First-principles data

Q: What does HSE12 give for Ni2As in Fm-3m?
A: The lowest optical phonon at the zone centre (negative if imaginary) is 195.3 cm⁻¹.

Q: What does PET-OMAD-S (machine-learned potential) give for Ga3PAsBi in Imm2?
A: The lowest optical phonon at the zone centre (negative if imaginary) is 46.05 cm⁻¹, the mean lattice thermal conductivity at 300 K is 7.537 W/(m K) and the mean lattice thermal conductivity at 300 K with a single isotope of each element is 7.597 W/(m K).

Task: estimate the DFT-PBEsol result for RhPd3Zn4 in P4/mmm.
Answer: lowest optical phonon at the zone centre (negative if imaginary) 81.69 cm⁻¹

Q: What does DFT-PBEsol give for ZrHfZn4 in F-43m (constrained to the ZrTiZn4 lattice)?
A: The lowest optical phonon at the zone centre (negative if imaginary) is 110.8 cm⁻¹.

Q: What does DFT-PBEsol give for LaAgO3 in Ama2?
A: The lowest optical phonon at the zone centre (negative if imaginary) is 99.94 cm⁻¹, the mean electronic relative permittivity is 6.614 and the long-wavelength refractive index (mean over directions) is 2.572.

Task: estimate the DFT-PBEsol result for RuRh2Al3 in P4/mmm.
Answer: lowest optical phonon at the zone centre (negative if imaginary) 121.3 cm⁻¹, resistivity from phonons at 300 K (in the basal plane) 5.546 μΩ cm, resistivity from phonons at 300 K (along c) 4.711 μΩ cm, electron-phonon coupling constant λ 0.144 and electrons' mean free path at 300 K 36.42 nm

Q: What does hybrid DFT (HSE06) give for TiTaCo2Si2 in Amm2 (-3.6% biaxial strain parallel to (010))?
A: The lowest optical phonon at the zone centre (negative if imaginary) is 104.6 cm⁻¹.

Q: What does DFT-PBEsol give for CdZnIn4O8 in R3m?
A: The lowest optical phonon at the zone centre (negative if imaginary) is 77.47 cm⁻¹.

Q: What does MACE-MPA-0 (machine-learned potential) give for LaPtGe3 in I4mm (+3% [001] uniaxial strain, lateral dimensions fixed)?
A: The lowest optical phonon at the zone centre (negative if imaginary) is 66.11 cm⁻¹.

Task: estimate the HSE12 result for Cu6BSn2 in Fm-3m.
Answer: lowest optical phonon at the zone centre (negative if imaginary) 51.35 cm⁻¹

Q: What does DFT-PBEsol give for L12 ZrPt3 in Pm-3m (+0.75% biaxial strain parallel to (001))?
A: The lowest optical phonon at the zone centre (negative if imaginary) is 111.9 cm⁻¹.

Q: What does MACE-MPA-0 (machine-learned potential) give for LaGaSe2 in Pm?
A: The lowest optical phonon at the zone centre (negative if imaginary) is 77.57 cm⁻¹.

Task: estimate the rVV10 result for ZrTaSeTe3 in P3m1 (-0.5% biaxial strain in the (0001) plane).
Answer: lowest optical phonon at the zone centre (negative if imaginary) 23.72 cm⁻¹

Task: estimate the SevenNet-0 (machine-learned potential) result for CaGaAsO in P63mc.
Answer: lowest optical phonon at the zone centre (negative if imaginary) 46.79 cm⁻¹

Q: What does DFT (r2SCAN) give for YScSi2 in Amm2?
A: The lowest optical phonon at the zone centre (negative if imaginary) is 173.6 cm⁻¹.

Q: What does PET-MAD-S 1.6 (machine-learned potential) give for NiCuIn4 in P4/mmm?
A: The lowest optical phonon at the zone centre (negative if imaginary) is 65.63 cm⁻¹.

Task: estimate the hybrid DFT (HSE06) result for Sr2SnPbSi in Pm (-1.2% biaxial strain parallel to (010)).
Answer: lowest optical phonon at the zone centre (negative if imaginary) 50.69 cm⁻¹

Task: estimate the hybrid DFT (HSE06) result for Pt2NiGa in P4/mmm (remark: doubtful: the run may have ended in a false, metastable or unconverged electronic or spin state).
Answer: lowest optical phonon at the zone centre (negative if imaginary) 87.38 cm⁻¹

Task: estimate the DFT-PBEsol result for Sc3TaO in Pm-3m.
Answer: lowest optical phonon at the zone centre (negative if imaginary) 118.3 cm⁻¹, electron-phonon coupling constant λ 0.678 and electrons' mean free path at 300 K 2.105 nm

Q: What does r2SCAN+D4 give for CaHOF in R3m (-0.8% biaxial strain in the (0001) plane)?
A: The lowest optical phonon at the zone centre (negative if imaginary) is 250.7 cm⁻¹, the mean electronic relative permittivity is 2.189 and the long-wavelength refractive index (mean over directions) is 1.480.

Q: What does DFT (r2SCAN) give for Co2NiAl3 in C2/m (-1.5% biaxial strain parallel to (001))?
A: The lowest optical phonon at the zone centre (negative if imaginary) is 178.8 cm⁻¹.

Q: What does PET-OMAD-S (machine-learned potential) give for Y2HfAs3 in P-3m1?
A: The lowest optical phonon at the zone centre (negative if imaginary) is 93.20 cm⁻¹.

Task: estimate the MACE-MPA-0 (machine-learned potential) result for Li2Al2SeS3 in C2.
Answer: lowest optical phonon at the zone centre (negative if imaginary) 98.54 cm⁻¹

Task: estimate the DFT-PBEsol result for TiCuGa2 in P4/mmm.
Answer: lowest optical phonon at the zone centre (negative if imaginary) 131.5 cm⁻¹, resistivity from phonons at 300 K (in the basal plane) 14.44 μΩ cm, resistivity from phonons at 300 K (along c) 9.603 μΩ cm, electron-phonon coupling constant λ 0.203 and electrons' mean free path at 300 K 11.97 nm

Task: estimate the DFT (r2SCAN) result for LaAlB2O6 in R-3.
Answer: lowest optical phonon at the zone centre (negative if imaginary) 109.1 cm⁻¹, mean electronic relative permittivity 3.265, long-wavelength refractive index (mean over directions) 1.807 and birefringence (extraordinary less ordinary index) -0.079

Task: estimate the DFT-PBEsol result for HfNb3CN3 in P3m1.
Answer: lowest optical phonon at the zone centre (negative if imaginary) 96.32 cm⁻¹, resistivity from phonons at 300 K (in the basal plane) 42.12 μΩ cm, resistivity from phonons at 300 K (along c) 31.84 μΩ cm, electron-phonon coupling constant λ 0.590 and electrons' mean free path at 300 K 4.053 nm

Q: What does DFT (r2SCAN) give for Sc2S3 in C2/m?
A: The lowest optical phonon at the zone centre (negative if imaginary) is 128.6 cm⁻¹, the mean lattice thermal conductivity at 300 K is 5.324 W/(m K) and the mean lattice thermal conductivity at 300 K with a single isotope of each element is 5.339 W/(m K).

Task: estimate the vdW-DF3-opt2 result for TiS2 in P42/mnm (6 GPa).
Answer: lowest optical phonon at the zone centre (negative if imaginary) -40.83 cm⁻¹

Task: estimate the DFT-PBEsol result for NbW4Mo in C2/m (+1.5% [010] uniaxial strain).
Answer: lowest optical phonon at the zone centre (negative if imaginary) 152.5 cm⁻¹

Q: What does PET-OMat-S (machine-learned potential) give for B2 NiMn in Pm-3m (+4.5% [001] uniaxial strain)?
A: The lowest optical phonon at the zone centre (negative if imaginary) is 237.5 cm⁻¹.

Q: What does PET-OMat-S (machine-learned potential) give for TaCuGe2 in P4/nmm?
A: The lowest optical phonon at the zone centre (negative if imaginary) is 72.09 cm⁻¹.

Task: estimate the MACE-MPA-0 (machine-learned potential) result for Cu3Ir4Pb2 in P-3m1.
Answer: lowest optical phonon at the zone centre (negative if imaginary) 25.03 cm⁻¹